SiO2(101) surface (α-cristobalite) bearing 4.9 OH/nm² as single silanols, reaction O-SiH2(NEt2)* → O-SiH2(NHEt)* + CH2=CH2 (alkene elimination; following O-H* + SiH2(NEt2)2 → O-SiH2(NEt2)* + HNEt2; the grafted Si is bonded to one O of the surface), 1.63 nm² simulation cell by r2SCAN+rVV10 → O–H distance for the bond formed in the reaction, in the product 1.01 Å, N–H distance for the bond formed in the reaction, in the product 1.02 Å